Computed values

Task: estimate the HSE06 on r2SCAN+rVV10 geometries result for an unsupported (001) thin film of I41/amd anatase TiO2 with a thickness of 6 metal-atom layers (pristine surface) (remark: not checked against measurements; these methods wrongly put other TiO2 phases below rutile).
Answer: energy relative to the bulk rutile (P42/mnm) phase 233.2 meV per cation and energy of the crystal that it was cut from relative to the bulk rutile (P42/mnm) phase -91.7 meV per cation